Simulation summary

At the DFT (LDA) level, Zn substituting for Al (13-fold site) in Zr5Al4 (P63/mcm) (1 in 16) shows an electronic DOS in a window of about ±0.4 eV centered on the Fermi energy of 0.903 states/eV per atom. According to rev-vdW-DF2, triclinic Pd3InAs (P1, triclinic) has an electronic DOS in a window of about ±0.4 eV centered on the Fermi energy of 0.393 states/eV per atom. According to DFT (PBEsol), the V_Cu[0] defect in rhombohedral Nb2Co3Cu (R-3m, rhombohedral) (24 atoms per supercell) has an electronic DOS in a window of about ±0.4 eV centered on the Fermi energy of 1.450 states/eV per atom, a spin polarisation in the vicinity of the Fermi level of -7.35 %, a total magnetization of the cell of 2.981 μB and a largest on-site spin moment of 0.556 μB. According to hybrid DFT (HSE06), orthorhombic ZrTi2MoZn2 (Cmmm, orthorhombic) has an electronic DOS in a window of about ±0.4 eV centered on the Fermi energy of 0.648 states/eV per atom, a GH of 50.82 GPa, an E_Hill of 134.0 GPa, a maximum phonon frequency at Γ (simulation cell) of 255.9 cm⁻¹, a mixing energy relative to Ti3MoZn2 and Zr3MoZn2 in the Cmmm structure of 48.70 meV/atom and a νH of 0.318. At the HISS level, hexagonal Sc3Ru3Ge2Si (P-62m, hexagonal) shows an electronic DOS in a window of about ±0.4 eV centered on the Fermi energy of 0.119 states/eV per atom. According to r2SCAN+rVV10, a neutral Co vacancy (next to 4 Co, 4 Ru and 4 W) in TiWRu3Co3 (P4mm) (32-atom cell) has an electronic DOS in a window of about ±0.4 eV centered on the Fermi energy of 1.050 states/eV per atom. According to r2SCAN+rVV10, the Nb_Ir defect in rhombohedral Sr3CoIrO6 (R-3c, rhombohedral) (1 out of 4) has an electronic DOS in a window of about ±0.4 eV centered on the Fermi energy of 0.294 states/eV per atom, a spin polarisation in the vicinity of the Fermi level of -80.14 %, a total magnetization of the cell of 14 μB and a largest on-site spin moment of 2.724 μB. According to DFT (PBEsol), MnNiZn3Cd3 (Amm2) has an electronic DOS in a window of about ±0.4 eV centered on the Fermi energy of 0.420 states/eV per atom, a spin polarisation in the vicinity of the Fermi level of -18.49 %, a largest on-site spin moment of 3.327 μB and a mixing energy relative to MnNiZn6 and MnNiCd6 in the P4/mmm structure of 68.82 meV/atom. At the optB88-vdW level, the Sb_As defect in tetragonal Sc5As4S (I4/m, tetragonal) (1 out of 16) shows an electronic DOS in a window of about ±0.4 eV centered on the Fermi energy of 0.265 states/eV per atom. According to SCAN, the As_Ru defect in CsCl-type ruthenium aluminide (12.5% As doping) (remark: doubtful) has an electronic DOS in a window of about ±0.4 eV centered on the Fermi energy of 0.485 states/eV per atom. At the rVV10 level, the Al_W defect (next to 6 Se) in orthorhombic NbW3S2Se6 (Imm2, orthorhombic) (1 out of 6) shows an electronic DOS in a window of about ±0.4 eV centered on the Fermi energy of 0.562 states/eV per atom. According to optB88-vdW, the Ta_Sc defect (next to 2 Hf, 9 Sc and 1 Zr) in triclinic Sc8Hf2Zr (P-1, triclinic) (1 out of 24) has an electronic DOS in a window of about ±0.4 eV centered on the Fermi energy of 1.567 states/eV per atom. At the DFT (LDA) level, the Rh_Hf defect in 1T-hafnium ditelluride (1 out of 9) shows an electronic DOS in a window of about ±0.4 eV centered on the Fermi energy of 0.270 states/eV per atom. According to DFT (PBEsol), tetragonal Rh3Al (P4/mbm, tetragonal) has an electronic DOS in a window of about ±0.4 eV centered on the Fermi energy of 0.858 states/eV per atom. At the rev-vdW-DF2 level, Se substituting for P in Y2Rh5P2 (P4/mmm) (1 in 8) shows an electronic DOS in a window of about ±0.4 eV centered on the Fermi energy of 0.466 states/eV per atom. According to DFT (r2SCAN), the Sn_Fe defect in tetragonal SrAcFeO4 (I4mm, tetragonal) (1 out of 5) has an electronic DOS in a window of about ±0.4 eV centered on the Fermi energy of 0.199 states/eV per atom, a spin polarisation in the vicinity of the Fermi level of -95.34 %, a total magnetization of the cell of 19 μB and a largest on-site spin moment of 3.874 μB. According to r2SCAN+SOC, orthorhombic YRu2CP (Cmcm, orthorhombic) has an electronic DOS in a window of about ±0.4 eV centered on the Fermi energy of 0.348 states/eV per atom. At the DFT (r2SCAN) level, triclinic Ba4MnNi3As4N2 (P1, triclinic) (remark: doubtful) shows an electronic DOS in a window of about ±0.4 eV centered on the Fermi energy of 0.489 states/eV per atom, a spin polarisation in the vicinity of the Fermi level of 12.85 % and a largest on-site spin moment of 2.698 μB. At the DFT (LDA) level, the Ag_Nb defect in Cu3Au-type NbIr3 (12.5% Ag doping) shows an electronic DOS in a window of about ±0.4 eV centered on the Fermi energy of 0.619 states/eV per atom. At the SOGGA level, orthorhombic Y2Ir3AuSi4 (C222, orthorhombic) shows an electronic DOS in a window of about ±0.4 eV centered on the Fermi energy of 0.524 states/eV per atom. According to DFT (r2SCAN), Ti substituting for Zr (site 1 of 2) in Zr4C2TeSe (P-6m2) (1 in 16) has an electronic DOS in a window of about ±0.4 eV centered on the Fermi energy of 0.252 states/eV per atom. According to DFT (r2SCAN), hexagonal Ta2Mn3Si (P6_3/mmc, hexagonal) has an electronic DOS in a window of about ±0.4 eV centered on the Fermi energy of 0.724 states/eV per atom, a spin polarisation in the vicinity of the Fermi level of 32.01 % and a largest on-site spin moment of 1.615 μB. According to hybrid DFT (HSE06), hexagonal MgPdGa (P-62m, hexagonal) has an electronic DOS in a window of about ±0.4 eV centered on the Fermi energy of 0.265 states/eV per atom. At the HSE12+SOC level, tetragonal Ca2Ir2GaSi (P4mm, tetragonal) shows an electronic DOS in a window of about ±0.4 eV centered on the Fermi energy of 0.302 states/eV per atom. At the DFT (LDA) level, the V_Ti[0] defect (site 1 of 2) in orthorhombic Ti3WSi8 (C222, orthorhombic) (24 atoms per supercell) shows an electronic DOS in a window of about ±0.4 eV centered on the Fermi energy of 0.334 states/eV per atom. According to DFT (LDA), the Ni_In[0] defect (11-fold site) in hexagonal Sc3Ni2In4 (P-6, hexagonal) (27 atoms per supercell) has an electronic DOS in a window of about ±0.4 eV centered on the Fermi energy of 0.547 states/eV per atom. According to DFT (PBEsol), the Pt_Ag[0] defect in tetragonal Zr4PtAg (P4/mmm, tetragonal) (24 atoms per supercell) has an electronic DOS in a window of about ±0.4 eV centered on the Fermi energy of 0.673 states/eV per atom. According to r2SCAN+SOC, the As_N defect (site 3 of 7) in trigonal Ga6Al2N7P (P3m1, trigonal) (3.57% As doping) has an electronic DOS in a window of about ±0.4 eV centered on the Fermi energy of 0.036 states/eV per atom. At the vdW-DF-C09 level, the La_Sr defect in rhombohedral SrIrZn2 (R3m, rhombohedral) (1 out of 8) (remark: doubtful) shows an electronic DOS in a window of about ±0.4 eV centered on the Fermi energy of 0.457 states/eV per atom. According to MVS, the Ge_Al defect in D03-ordered triiron aluminide (1 out of 8) has an electronic DOS in a window of about ±0.4 eV centered on the Fermi energy of 0.731 states/eV per atom, a spin polarisation in the vicinity of the Fermi level of -55.91 % and a largest on-site spin moment of 2.739 μB. According to DFT (r2SCAN), the V_Sn[0] defect (site 4 of 4) in trigonal Sn4Ge11Si (P3m1, trigonal) (48 atoms per supercell) (remark: doubtful: a label or description may not fit the structure that was computed) has an electronic DOS in a window of about ±0.4 eV centered on the Fermi energy of 0.142 states/eV per atom. At the DFT (LDA) level, the Ga_Zn defect in orthorhombic Mg5Ag2Zn (Pbam, orthorhombic) (1 out of 4) shows an electronic DOS in a window of about ±0.4 eV centered on the Fermi energy of 0.279 states/eV per atom.